formula  symmetry  theory  result
Zr3Pd4Sb4  P-43m, #215  HSE06 with spin-orbit coupling  E_g,dir − E_g (HSE06+SOC) 0.33 eV; E_g(HSE06) − E_g(HSE06+SOC) -0.01 eV
chalcopyrite MgSnAs2  -  HSE06 with spin-orbit coupling  E_g,dir − E_g (HSE06+SOC) 0.00 eV; E_g(HSE06) − E_g(HSE06+SOC) 0.09 eV
AgPdO2  P2/m, #10  HSE06 with spin-orbit coupling  E_g,dir − E_g (HSE06+SOC) 0.41 eV; E_g(HSE06) − E_g(HSE06+SOC) 0.00 eV
CaAgAs  P-62m, #189  HSE06 with spin-orbit coupling  E_g,dir − E_g (HSE06+SOC) 0.01 eV; E_g(HSE06) − E_g(HSE06+SOC) -0.06 eV
BaAgAs  P63/mmc, #194  HSE06 with spin-orbit coupling  E_g,dir − E_g (HSE06+SOC) 0.00 eV; E_g(HSE06) − E_g(HSE06+SOC) 0.07 eV
Cu2MgIn2S5  Cm, #8  HSE06 with spin-orbit coupling  E_g,dir − E_g (HSE06+SOC) 0.00 eV; E_g(HSE06) − E_g(HSE06+SOC) 0.00 eV
BaCaPb  Pnma, #62  HSE06 with spin-orbit coupling  E_g,dir − E_g (HSE06+SOC) 0.06 eV; E_g(HSE06) − E_g(HSE06+SOC) 0.22 eV
CuCdAlS3  C2221, #20  HSE06 with spin-orbit coupling  E_g,dir − E_g (HSE06+SOC) 0.01 eV; E_g(HSE06) − E_g(HSE06+SOC) 0.01 eV
emplectite (BiCuS2)  -  HSE06 with spin-orbit coupling  E_g,dir − E_g (HSE06+SOC) 0.15 eV; E_g(HSE06) − E_g(HSE06+SOC) 0.21 eV
Pb4SnTe5  R-3m, #166  HSE06 with spin-orbit coupling  E_g,dir − E_g (HSE06+SOC) 0.00 eV; E_g(HSE06) − E_g(HSE06+SOC) 0.80 eV
Bi2Sb2S3  R-3m  HSE06 with spin-orbit coupling  E_g,dir − E_g (HSE06+SOC) 0.01 eV; E_g(HSE06) − E_g(HSE06+SOC) -0.16 eV; band gap calculated using HSE06 without spin–orbit coupling 0.00 eV
TlSe-type InGaSe2  I4/mcm  HSE06 with spin-orbit coupling  E_g,dir − E_g (HSE06+SOC) 0.06 eV; E_g(HSE06) − E_g(HSE06+SOC) 0.02 eV